Simulation summary

GGA-PBEsol gives orthorhombic RuCo2NiRh2Al6 [No. 25] a V/N of 12.3 Å^3/atom.

HSE gives a Fe substitutional on Pt (Fe_Pt) in cubic PtCu3 [No. 221] (25% Fe) (remark: doubtful: the run may have ended in a false, metastable or unconverged electronic or spin state) a DOS within ~0.4 eV of EF of 0.238 states/eV per atom, a spin polarisation near the Fermi level of -24.71 %, a total magnetization of the cell of 3.64 μB and a largest on-site spin moment of 3.389 μB.

DFT-LDA gives Sr2AlGeP [P21/m] (remark: doubtful: the gap is so narrow that the bands may be inverted) a CBM effective mass of 0.41 m_0.

optB86b-vdW predicts that a neutral vacancy on the In sublattice (V_In) in monoclinic Sc3In2AlN6 [No. 10] (24-atom cell) has a calculated largest energy gap near the Fermi level of 1.034 eV and a calculated HOMO-LUMO energy gap ΔEHL of 0.000 eV.

vdW-DF3-opt2 gives orthorhombic MoRu6Al5 [No. 71] (remark: doubtful: it includes the strain energy of another functional's geometry) a ΔEf of -0.57 eV/atom.

r2SCAN+D3(BJ)-ATM+SOC predicts that an Y substitutional on La (Y_La) (3-fold site) in rhombohedral LaB2C [No. 166] (1 in 6) has a DOS within ~0.4 eV of EF of 0.261 states/eV per atom.

r²SCAN predicts that Pd substituting for Ga in α-Ga2O3 [R-3c] (1 in 16) has a substitution energy of 4.88 eV.

HISS+SOC gives rhombohedral Ca4N2BrI [No. 166] a calculated minimum direct band gap of 3.777 eV.